DFT results

fluorinated (-111) surface of monoclinic HfO2 with 18.3 F atoms per nm², surface Hf atom (bonded to 3 O and 4 F, and to F of the adsorbate; 2.2 Å below the adsorbate-free surface's top heavy atom) beside intact adsorbed MoF6, coverage 0.76 per nm² by r2SCAN on r2SCAN+rVV10 geometries (remark: the surface is metastable, as it has a lower form; a bond of the surface opens) → ground-state Bader charge of Hf 2.73 e, QTAIM charge of Hf in the presence of the core hole, including the hole's charge 2.92 e